Computed values

Task: estimate the r²SCAN result for Li_i at the Ga-terminated core of the 90° Shockley partial in GaP [F-43m] (Burgers vector 1/6⟨112⟩, line along ⟨110⟩, glide plane (111), core structure: glide set, with the double-period reconstruction, one defect per 15.4 Å of line).
Answer: Li nearest-neighbour distance at the dislocation core (q = +1) 2.54 angstrom, Löwdin atomic charge of Li at the dislocation core (defect charge state +1) 0.78 e, distance from the dislocation core center to the most stable site, q = +1 1.4 angstrom and excess Voronoi volume, in the undecorated dislocation core, of the lowest-energy site for defect charge +1 3.3 %

Task: estimate the r²SCAN result for a single interstitial Li atom in a-TeO2 (charge +1 e, most stable site in each amorphous cell, cell-averaged) (remark: this method missed its lab check; a learned potential made the glass).
Answer: first-neighbour distance of the Li atom 1.85 angstrom

Task: estimate the r²SCAN result for Li interstitial at the C-core 90° basal Shockley partial dislocation in SiC [P63mc] (4H polytype, Burgers vector 1/3⟨1-100⟩, line along ⟨11-20⟩, glide plane (0001), core structure: glide set, with the double-period reconstruction, one defect per 12.3 Å of line).
Answer: distance between lithium and its closest atom in the bulk, charge +1 1.89 angstrom and Löwdin atomic charge on Li in the bulk (q = +1) 0.79 e